Calculated properties

(11-20) YCuSi surface (space group P-6m2), 8.1 Å film by r2SCAN meta-GGA -> specific surface energy 1.67 J/m2
In5GaP6 (space group P2), substitutional O on the P site (O(P)) (next to 1 Ga and 3 In), 1 in 12 by r2SCAN meta-GGA -> cell parameter a 5.791 Å, lattice parameter b 5.782 Å, c-axis length 9.075 Å, mean distance between the dopant and its 4 nearest neighbours 2.269 Å, ΔV_atom/V_atom -3.120 %
V2Pd (space group Fd-3m), neutral N in an interstitial position (N(i)), 24-atom cell by vdW-DF3-opt1 -> DOS within ~0.4 eV of EF 0.934 states/eV per atom
(010) MgAg5Ga6 surface (space group C2/m), 4.4 Å film by r2SCAN meta-GGA -> E_vac − EF 4.62 eV
Ca2ScPt4Si3 (space group C222), neutral vacancy on the Si sublattice (V(Si)) (8-fold site), 30-atom cell, from the pure elements by r2SCAN-L (remark: doubtful: it includes the strain energy of another functional's geometry) -> ΔEf 1.86 eV
CuC4N2H4Cl2, 2D sheet by WC -> E_vac − E_CBM 4.87 eV
Ba3SiO5 (space group I4/mcm), substitutional Cu on the Si site (Cu(Si)), 1 in 4 by PBE0 -> theoretical maximum bandgap in the neighbourhood of the Fermi energy 3.594 eV, theoretical gap between the highest occupied and lowest unoccupied levels 1.691 eV, net spin magnetisation per cell 3 Bohr magnetons, maximum local spin moment 1.051 Bohr magnetons
AuOCl (space group R-3), neutral Cl-on-Au antisite (Cl(Au)), 36-atom cell, from the pure elements by r2SCAN+rVV10 (remark: doubtful: it includes the strain energy of another functional's geometry) -> ΔEf 2.29 eV
(100) GaTaO4 surface (space group C2/m), 6.0 Å film by r2SCAN meta-GGA -> E_vac − E_CBM 2.80 eV
(11-20) ilmenite NiTiO3 surface (space group R-3), 5.0 Å film by r2SCAN+rVV10 (remark: not the ground state) -> E_vac − E_CBM 5.09 eV
Pd8Zn2As (space group Immm), neutral vacancy on the Zn sublattice (V(Zn)), 33-atom cell, from the pure elements by r2SCAN meta-GGA -> ΔEf 2.58 eV
2H-YCuO2 by HSE06 hybrid DFT -> theoretical maximum bandgap in the neighbourhood of the Fermi energy 3.941 eV, theoretical gap between the highest occupied and lowest unoccupied levels 3.941 eV [lab value: YCuO2 (phase not stated): optical gap = 3.5 eV]
MgAg2SnSe4 (space group I-4), Ga substituting for Sn, 1 in 4 by r2SCAN meta-GGA -> substitution energy 0.07 eV
(100) Li2CdSiS4 surface (space group I-4), 5.6 Å film by HSE06 hybrid DFT -> ionization potential 6.19 eV
(100) Cs2TeCl4Br2 surface (space group I4/mmm), 7.5 Å film by v2-sregTM -> ionization potential 6.42 eV
(101) δ′-Ti2N surface, 14.9 Å film by HISS -> theoretical band gap Eg 0.00 eV
Sc4InC2S (space group P-6m2), neutral N interstitial, 32-atom cell, from the pure elements by vdW-DF-C09 (remark: doubtful: it includes the strain energy of another functional's geometry) -> ΔEf -1.19 eV
YAu2Ga2 (space group Cmme), substitutional Zn on the Ga site (Zn(Ga)) (4-fold site), 1 in 12 by r2SCAN meta-GGA -> DOS within ~0.4 eV of EF 0.407 states/eV per atom
YRh4Ga2Al (space group R-3m), neutral Al-on-Rh antisite (14-fold site), 32-atom cell, from the pure elements by SOGGA (remark: doubtful: it includes the strain energy of another functional's geometry) -> ΔEf 1.33 eV
Sc2Mn2CSi2 (space group I4/mmm), neutral interstitial Sc (Sc(i)), 35-atom cell by r2SCAN+rVV10 -> DOS within ~0.4 eV of EF 0.629 states/eV per atom, spin polarisation in the vicinity of the Fermi level 3.84 %, maximum local spin moment 1.153 Bohr magnetons
FeCu3O6 (space group Cmmm), substitutional N on the O site (N(O)) (4-fold site), 1 in 18 by r2SCAN+rVV10 (remark: not the ground state; doubtful) -> substitution energy 3.15 eV
Li3Ta3O8N (space group P1), far pair by AM05 -> net spin magnetisation per cell 2 Bohr magnetons, maximum local spin moment 1.060 Bohr magnetons
LaLu7Si8O28 (space group P1) by DFT (PBEsol) -> static dielectric constant ε0 10.5
wurtzite-stannite MgCu2SiS4, substitutional Ta on the Mg site (Ta(Mg)), 1 in 4 by r2SCAN meta-GGA -> substitution energy 4.20 eV